Simulation summary

compound, space group, case, method, remark, result
orthorhombic Mo3B4, "Immm, #71", -, DFT (r2SCAN), -, lattice constant a 3.071 Å; lattice constant b 3.149 Å; lattice constant c 13.90 Å; density 8.179 g/cm³; mean distance to the nearest neighbour 2.026 Å; mean distance from B to its 2 nearest neighbours 1.818 Å
PbSnO3, R-3c, "Al substituting for Sn, 1 in 6", DFT (r2SCAN), -, lattice constant a 5.717 Å; lattice constant c 13.87 Å; mean distance from the doped site to its 6 nearest neighbours 1.954 Å; change in volume per atom -3.073 %
monoclinic AlMnTe4, "P2/m, #10", -, r2SCAN+rVV10, -, lattice constant a 6.031 Å; lattice constant b 3.904 Å; lattice constant c 6.860 Å; density 6.090 g/cm³; mean distance to the nearest neighbour 2.719 Å; β of the conventional cell 90.53 °
tetragonal LaGe2TaO8, "I-4, #82", "Y(La), site fraction 1/4", DFT (r2SCAN), -, lattice constant a 4.913 Å; lattice constant c 11.06 Å; mean distance from the doped site to its 8 nearest neighbours 2.332 Å; change in volume per atom -1.611 %
rhombohedral Sc8C3O, "R-3m, #166", -, DFT (r2SCAN), -, lattice constant a 6.584 Å; lattice constant c 16.28 Å
cubic BiAlBa2O6, "Fm-3m, #225", -, DFT (r2SCAN), -, lattice constant a 8.131 Å
tetragonal Ru2LaSrGe2, "P4mm, #99", "Ba(La), site fraction 1/4", DFT (r2SCAN), -, lattice constant a 4.368 Å; lattice constant c 7.310 Å; mean distance from the doped site to its 9 nearest neighbours 3.353 Å; change in volume per atom 2.282 %
Ga2S2Te, I41md, "Mn substituting for Ga, 1 in 12", DFT (r2SCAN), -, lattice constant a 7.144 Å; lattice constant c 10.28 Å; mean distance from the doped site to its 4 nearest neighbours 2.447 Å; change in volume per atom 0.583 %
tetragonal AlGa3Ca, "I4mm, #107", "Cd(Al), site fraction 1/9", DFT (r2SCAN), -, lattice constant a 4.335 Å; lattice constant c 10.80 Å; mean distance from the doped site to its 5 nearest neighbours 2.668 Å; change in volume per atom 0.508 %
monoclinic GaIn4P2As3, "C2, #5", "Hg(In) (next to 3 As and 1 P), site fraction 1/12", DFT (r2SCAN), -, lattice constant a 13.22 Å; lattice constant b 5.912 Å; lattice constant c 9.398 Å; mean distance from the doped site to its 4 nearest neighbours 2.612 Å; change in volume per atom -0.151 %
tetragonal NbTa2Si2, "P4/mbm, #127", "W(Nb), site fraction 1/6", DFT (r2SCAN), -, lattice constant a 6.672 Å; lattice constant c 3.513 Å; mean distance from the doped site to its 4 nearest neighbours 2.593 Å; change in volume per atom -0.614 %
KInP, C2/m, -, DFT (r2SCAN), -, lattice constant a 10.96 Å; lattice constant b 4.229 Å; lattice constant c 7.689 Å
La2Sr, -, "slab model of the (110) surface, approximately 8 Å thick", DFT-PBEsol, -, lattice constant a 5.283 Å; lattice constant b 16.71 Å; mean distance to the nearest neighbour 3.525 Å; height between the outermost atoms 6.057 Å
tetragonal Ga2TiHf2, "P4/mbm, #127", -, DFT (r2SCAN), -, lattice constant a 6.983 Å; lattice constant c 3.769 Å
rhombohedral Al2Ga2Rh3, "R-3m, #166", "Pb(Al), site fraction 1/8", DFT (r2SCAN), -, lattice constant a 4.236 Å; lattice constant c 20.37 Å; mean distance from the doped site to its 7 nearest neighbours 2.698 Å; change in volume per atom 2.666 %
rhombohedral AcKSeTe, "R3m, #160", -, DFT (r2SCAN), -, lattice constant a 4.704 Å; lattice constant c 23.84 Å
trigonal CrKS2O8, "P-3, #147", "Cl(O) (4-fold site), site fraction 1/24", DFT (r2SCAN), -, lattice constant a 4.815 Å; lattice constant c 8.491 Å; mean distance from the doped site to its nearest neighbour 2.527 Å; change in volume per atom 7.861 %
velikite (SnHgCu2S4), -, "Pd(Cu), site fraction 1/10", DFT (r2SCAN), -, lattice constant a 5.597 Å; lattice constant c 10.97 Å; mean distance from the doped site to its 4 nearest neighbours 2.400 Å; change in volume per atom 0.673 %
hexagonal ZnIn2S4, P-3m1, "As substituting for S (site 1 of 4), 1 in 24", r2SCAN+D3(BJ), -, lattice constant a 3.886 Å; lattice constant c 24.65 Å; mean distance from the doped site to its 3 nearest neighbours 2.597 Å; change in volume per atom -0.292 %
monoclinic Al5Co6Fe, "C2/m, #12", "Hg(Al) (site 3 of 3), site fraction 1/15", DFT (r2SCAN), -, lattice constant a 4.030 Å; lattice constant b 12.11 Å; lattice constant c 5.708 Å; mean distance from the doped site to its 8 nearest neighbours 2.540 Å; change in volume per atom 2.503 %
Li2MgIr, P-43m, "Cd substituting for Mg (next to 4 Ir, 4 Li and 6 Mg), 1 in 8", DFT (r2SCAN), -, lattice constant a 6.158 Å; mean distance from the doped site to its 14 nearest neighbours 2.923 Å; change in volume per atom 0.235 %
cubic Ga7Ag, "Fm-3m, #225", "Si(Ga) (next to 12 Ga), site fraction 1/28", DFT (r2SCAN), -, lattice constant a 8.241 Å; mean distance from the doped site to its 12 nearest neighbours 2.870 Å; change in volume per atom -0.477 %
hexagonal Ga3Nb3Ti7Sb3, "P-62m, #189", "Al(Sb), site fraction 1/6", DFT (r2SCAN), -, lattice constant a 7.823 Å; lattice constant c 5.284 Å; mean distance from the doped site to its 11 nearest neighbours 2.753 Å; change in volume per atom -0.969 %
monoclinic Al2GaIn4As7, "Cm, #8", "Ge(As) (site 3 of 7), site fraction 1/21", DFT (r2SCAN), -, lattice constant a 13.88 Å; lattice constant b 4.188 Å; lattice constant c 12.55 Å; mean distance from the doped site to its 4 nearest neighbours 2.498 Å; change in volume per atom 0.167 %
tetragonal FeZr2Sc, "P4mm, #99", -, DFT (r2SCAN), -, lattice constant a 3.179 Å; lattice constant c 7.746 Å
trigonal BiCuAuIn, "P3m1, #156", -, DFT (r2SCAN), -, lattice constant a 4.356 Å; lattice constant c 5.322 Å
monoclinic Mn3As, "P21/m, #11", "Al(As), site fraction 1/8", DFT (r2SCAN), doubtful, lattice constant a 3.767 Å; lattice constant b 3.766 Å; lattice constant c 8.484 Å; mean distance from the doped site to its 9 nearest neighbours 2.614 Å; change in volume per atom -0.745 %
rhombohedral Al2Nb2Ti3C3, "R3m, #160", -, DFT (r2SCAN), -, lattice constant a 3.081 Å; lattice constant c 48.87 Å
tetragonal Al4Cu3Ru, "P4/mmm, #123", "Si(Al), site fraction 1/16", DFT (r2SCAN), -, lattice constant a 4.160 Å; lattice constant c 5.974 Å; mean distance from the doped site to its 8 nearest neighbours 2.509 Å; change in volume per atom -0.386 %
orthorhombic LaMgNO, "Pca21, #29", "Bi(Mg), site fraction 1/8", DFT (r2SCAN), -, lattice constant a 5.766 Å; lattice constant b 8.243 Å; lattice constant c 5.439 Å; mean distance from the doped site to its 4 nearest neighbours 2.270 Å; change in volume per atom 2.828 %
cubic AlPtNb6, "Pm-3, #200", -, DFT (r2SCAN), -, lattice constant a 5.175 Å
monoclinic TaTi3C, "C2/m, #12", "F(C), site fraction 1/6", DFT (r2SCAN), -, lattice constant a 9.823 Å; lattice constant b 4.329 Å; lattice constant c 7.704 Å; mean distance from the doped site to its 6 nearest neighbours 2.239 Å; change in volume per atom -0.627 %